Computed values

- amorphous InGaZnO4, O atom (bonded to 1 In, 2 Ga and 1 Zn; 3.68 Å from the defect) at interstitial H (charge -1; as a hydroxyl; nearest metals Zn at 2.4 Å, Zn at 2.5 Å, Ga at 2.5 Å, Ga at 2.5 Å and In at 2.8 Å): DFT (r2SCAN) (remark: not checked against measurements; a learned potential made the glass; metals trap two of the electrons, and in HSE06 such forms are almost never as stable as charge +1; without the cell's charged background, about 0.2 eV higher per unit of positive charge; with the core hole its sign may differ) initial-state O 1s binding-energy shift (relative to its element's mean in the defect-free film) -0.41 eV, initial-state O 1s binding-energy shift (relative to the same atom without the defect) -0.17 eV
- amorphous In-Ga-Zn oxide (In:Ga:Zn = 4:2:3), O atom (bonded to 2 In and 2 Zn; to 3 In and 1 Zn without the defect; 1.95 Å from the defect) at an O vacancy (charge +2; the missing O was bonded to 2 In and 1 Zn; nearest metals Zn at 2.0 Å, In at 2.4 Å, In at 2.6 Å, In at 3.1 Å and Zn at 3.1 Å): DFT (r2SCAN) (remark: not checked against measurements; a learned potential made the glass; without the cell's charged background, about 0.2 eV higher per unit of positive charge; with the core hole its sign may differ) initial-state O 1s binding-energy shift (relative to its element's mean in the defect-free film) 0.16 eV, initial-state O 1s binding-energy shift (relative to the same atom without the defect) 0.33 eV
- amorphous In-Ga-Zn oxide (In:Ga:Zn = 2:1:1), O atom (bonded to 1 Ga and 2 Zn; 2.91 Å from the defect) at an O vacancy holding one H (charge +1; as H on metal; the missing O was bonded to 3 In and 1 Zn; nearest metals Zn at 1.9 Å, In at 2.1 Å, In at 2.5 Å, In at 2.6 Å and Zn at 3.5 Å): DFT (r2SCAN) (remark: not checked against measurements; a learned potential made the glass; without the cell's charged background, about 0.2 eV higher per unit of positive charge; with the core hole its sign may differ) initial-state O 1s binding-energy shift (relative to its element's mean in the defect-free film) -0.11 eV, initial-state O 1s binding-energy shift (relative to the same atom without the defect) 0.12 eV